r2SCAN run on TiWMoMn (space group F-43m) finished: PDOS(EF) of titanium 3d orbitals per eV per atom of Ti = 0.48, PDOS(EF) of tungsten 5d orbitals per eV per atom of W = 0.23, PDOS(EF) of molybdenum 4d orbitals per eV per atom of Mo = 0.34, PDOS(EF) of manganese 3d orbitals per eV per atom of Mn = 0.69